crystal  system  theory  remark  energy at a distance of 0.29 Å along the path minus the initial energy [meV per 4-atom cell]  energy at a distance of 0.59 Å along the path minus the initial energy [meV per 4-atom cell]  energy at a distance of 0.96 Å along the path minus the initial energy [meV per 4-atom cell]  energy at a distance of 1.65 Å along the path minus the initial energy [meV per 4-atom cell]  energy at a distance of 2.25 Å along the path minus the initial energy [meV per 4-atom cell]
monolayer SiS in the SnS structure  uniform polarization reversal, lattice kept fixed, s = all-atom arc length along the path  r2SCAN+rVV10  not checked against measurements; the gap closes away from the polar form, so it's sensitive to the k-mesh; the gap closes, so it's sensitive to the k-mesh  160.3  586.2  945.3  443.7  357.8